Simulation summary

* Sn3Ge2C3 (Cmm2): DFT (PBEsol) (remark: doubtful: the cell and its end members may not have kept one structure) enthalpy of mixing ΔH_mix from the P-43m end members Sn3C5 and Sn3Ge5 -23.89 meV/atom
* Al4PN2As (Amm2, orthorhombic): TPSS (remark: doubtful: it includes the strain energy of another functional's geometry) E_f -0.69 eV per atom
* InGaN2 (Pmc21), (010) surface, 11.7 Å film: PET-MAD-S 1.6 (machine-learned potential) surface energy 1.59 J m-2
* 4H-stannic sulfide: PBE+D3(BJ) cell parameter a 3.666 Å, cell length c 11.64 Å, ρ_calc 4.481 g/cm^3, mean nearest-neighbour distance 2.582 Å, mean interlayer spacing ⟨d⟩ 5.821 Å; vs expt.: a = 3.65, c = 11.8 Å (berndtite-4H); SnS2 (P-3m1): density 4.5 g/cm³ (288 to 298 K)
* (010) Co2Si-type dinickel germanide surface, 7.7 Å film: rVV10 (remark: doubtful: it includes the strain energy of another functional's geometry) surface energy 1.62 J m-2
* (001) Sc2AlN3 surface (Immm, orthorhombic), 18.5 Å film: DFT (PBE) mean nearest-neighbour distance 2.108 Å, height difference between the highest and lowest nuclei in the film 16.69 Å, shortest interatomic distance 1.975 Å
* zinc chromite (I41/amd, tetragonal): TPSS largest on-site spin moment 2.758 μ_B
* Ga (Fm-3m): revPBE average DOS within approximately ±0.4 eV of the Fermi level 0.389 states/eV per atom
* Al6As5P (P31m): DFT (PBE) ρ_calc 3.398 g/cm^3, mean nearest-neighbour distance 2.444 Å, cell parameter a 6.963 Å, cell length c 6.605 Å, mean interatomic distance between phosphorus and its 4 nearest neighbouring atoms 2.401 Å, mean interatomic distance between arsenic and its 4 nearest neighbouring atoms 2.480 Å
* InGa3AlP5 (R3m), (11-20) surface, 7.8 Å film: DFT (PBEsol) calculated band gap 1.20 eV
* (010) magnesium metavanadate surface (C2/m, monoclinic), 3.5 Å film: DFT (PBEsol) surface energy 0.38 J m-2
* Ti2TaVGe2Si6 (C2, monoclinic): TPSS (remark: doubtful: it includes the strain energy of another functional's geometry) E_f -0.51 eV per atom
* (010) ordered NbW0.5Mo0.5 surface (Cmmm, orthorhombic), 6.8 Å film: WC average DOS within approximately ±0.2 eV of the Fermi level 1.073 states/eV per atom
* NaNbCl6 (P21/c), sheet, 1 layer: r2SCAN+D3(BJ) cleavage energy 0.22 J m-2
* alpha-Al2O3 (R-3c), (0001) surface, 6.6 Å film: DFT (PBE) CBM depth below vacuum 1.98 eV; vs expt.: Al2O3 (amorphous): electron affinity 3 eV
* (100) Pb3Se2Te surface (Immm, orthorhombic), 4.5 Å film: LAK CBM depth below vacuum 3.35 eV
* ordered AlTa0.25Nb0.75O4 (Immm, orthorhombic): HSE06@PBE calculated band gap 3.46 eV
* (11-20) Al2NP surface (P3m1, trigonal), 7.0 Å film: revPBE+D3(BJ) calculated minimum direct band gap 1.589 eV
* (11-20) Ga2AlP2Sb surface (P3m1, trigonal), 8.0 Å film: DFT (PBEsol) ionisation energy 5.04 eV
* ZB gallium monoarsenide, point defect Se(As), 1 in 16: DFT (PBE) (remark: doubtful: it includes the strain energy of another functional's geometry) substitution energy 0.33 eV
* Tl3NS3 (R3m, rhombohedral): DFT (LDA) volume per atom 22.0 Å³ per atom
* Sr2TiTaO6 (P4/mmm, tetragonal), point defect Bi(Sr), 25% Bi: DFT (PBE) average DOS within approximately ±0.4 eV of the Fermi level 0.366 states/eV per atom
* 1T-VTe2 (P-3m1), sheet, 4 layers: vdW-DF-C09 average DOS within approximately ±0.2 eV of the Fermi level 0.805 states/eV per atom, spin polarization near EF 52.04 %, largest on-site spin moment 1.185 μ_B
* ordered CdSe0.75Te0.25 (P4/mmm, tetragonal), point defect Bi(Te), 1 in 4: DFT (PBEsol) average DOS within approximately ±0.4 eV of the Fermi level 0.306 states/eV per atom